Simulation summary

formula, case, functional, remark, result
Ruddlesden-Popper phase Ba4Hf3O10, "0% biaxially strained (001) film, I4/mmm structure, axes as in the high-symmetry RP parent cell, a ≤ b", DFT-LDA, not checked against measurements; its symmetry isn't settled, lattice parameter a 4.125 angstrom; cell parameter along the b axis 4.125 angstrom; cell length c 29.694 angstrom; formula-unit volume 252.67 Å^3; mean metal–anion–metal bridging angle between octahedra 179.2 °
"(Ga + P)-doped rutile TiO2 (16-f.u. cell, Ti sites substituted with 1 Ga and 1 P)", "stress-free P1 cell, most stable atomic arrangement found, axes from the ideal rutile unit cell (a ≤ b)", r2SCAN+rVV10, not checked against measurements; the rutile cell can't hold a distortion that may lower it, "lattice parameter a 4.612 angstrom; cell parameter along the b axis 4.624 angstrom; cell length c 2.939 angstrom; formula-unit volume 31.33 Å^3; max(abs(α − 90°), abs(β − 90°), abs(γ − 90°)) 0.8 °"
rock salt Al0.67Sc0.33N with C on 4.17% of the anion sites and O on 4.17% of the anion sites, "fully relaxed, single Al32Sc16C2N44O2 SQS", DFT-LDA, not checked against measurements, lattice parameter a 4.185 angstrom
"(Gd, Ta) co-doped anatase TiO2 (1 Gd_Ti + 1 Ta_Ti in 16 f.u.)", "stress-free P1 structure, lowest-energy arrangement identified, parent anatase axes, a ≤ b", DFT-LDA, not checked against measurements, "lattice parameter a 3.768 angstrom; cell parameter along the b axis 3.775 angstrom; cell length c 9.686 angstrom; formula-unit volume 34.44 Å^3; max(abs(α − 90°), abs(β − 90°), abs(γ − 90°)) 0.5 °"
layered hexagonal (held flat) ZnS with Ca on 25% of the cation sites, "stress-free, one quasi-random Zn36Ca12S48 cell", DFT-LDA, not checked against measurements, lattice parameter a 4.097 angstrom; c-axis length 5.520 angstrom
Ca-substituted perovskite SrTiO3 (4 Ca on Sr sites per 8 formula units), "single SQS, (111) film under -2% biaxial strain, space group P1, pseudocubic axes a ≤ b ≤ c", r2SCAN+rVV10, not checked against measurements, lattice parameter a 3.821 angstrom; cell parameter along the b axis 3.827 angstrom; cell length c 3.835 angstrom; formula-unit volume 56.04 Å^3
rutile-type TiO2 with 2 substitutional Al on the Ti sublattice and 1 vacancy on the O sublattice per 8-formula-unit cell, "epitaxial (101) film at 50% of the coherent strain on IrO2, lowest in energy of the configurations tested, P1, referred to ideal rutile axes", DFT-LDA, not checked against measurements; the film keeps a shear from its dopants' order, lattice parameter a 4.532 angstrom; cell parameter along the b axis 4.472 angstrom; cell length c 2.930 angstrom
perovskite BaTiO3 with 1 Bi for Ba and 1 Sc for Ti in 8 formula units, "one quasi-random cell, stress-free, space group R3m, pseudocubic axes a ≤ b ≤ c", r2SCAN+rVV10, not checked against measurements, "lattice parameter a 4.020 angstrom; cell parameter along the b axis 4.020 angstrom; cell length c 4.020 angstrom; formula-unit volume 64.96 Å^3; mean metal–anion–metal bridging angle between octahedra 171.0 °; max(abs(α − 90°), abs(β − 90°), abs(γ − 90°)) 0.3 °"